r2SCAN meta-GGA predicts that Li dissolved in orthorhombic TiSi2 (No. 63) (element-rich limits at μ_i = μ_i(pure element) or where a vacancy formation energy reaches zero, other compounds neglected) (remark: this method missed its lab check) has an equilibrium activation energy of diffusion by Si vacancies, from its most stable site (Ti-rich) of 1.12 eV and an equilibrium activation energy of diffusion by Si vacancies, from its most stable site (Si-rich) of 1.83 eV.
RPBE on r²SCAN geometries predicts that V dissolved in cubic RuSi (No. 221) (element-rich limits at μ_i = μ_i(pure element) or where a vacancy formation energy reaches zero, other compounds neglected) (remark: the same calculation in r2SCAN missed its lab check; the lone guest isn't fully relaxed; a moment differs between the k-meshes; this route is in doubt) has an equilibrium activation energy of diffusion by Si vacancies, from its most stable site (Ru-rich) of 3.42 eV and an equilibrium activation energy of diffusion by Si vacancies, from its most stable site (Si-rich) of 4.62 eV.
optB86b-vdW on r²SCAN geometries predicts that Sb dissolved in hexagonal NbSi2 (No. 180) (element-rich limits at μ_i = μ_i(pure element) or where a vacancy formation energy reaches zero, other compounds neglected) (remark: the same calculation in r2SCAN missed its lab check) has an equilibrium activation energy of diffusion by Si vacancies, from its most stable site (Nb-rich) of 2.10 eV and an equilibrium activation energy of diffusion by Si vacancies, from its most stable site (Si-rich) of 2.90 eV.
PBEsol on r²SCAN geometries predicts that dissolved Ge in TiSi (Pnma) (rich limits set by the pure elements or spontaneous vacancies, ignoring other compounds) (remark: the same calculation in r2SCAN missed its lab check) has an equilibrium activation energy of diffusion by Si vacancies, from its most stable site (Ti-rich) of 4.14 eV and an equilibrium activation energy of diffusion by Si vacancies, from its most stable site (Si-rich) of 5.85 eV.
r2SCAN meta-GGA gives In dissolved in cubic CoSi2 (No. 225) (element-rich limits at μ_i = μ_i(pure element) or where a vacancy formation energy reaches zero, other compounds neglected) (remark: this method missed its lab check; may not be converged with the cell's size; this route is in doubt) an equilibrium activation energy of diffusion by Si vacancies, from its most stable site (Co-rich) of 2.83 eV and an equilibrium activation energy of diffusion by Si vacancies, from its most stable site (Si-rich) of 3.44 eV.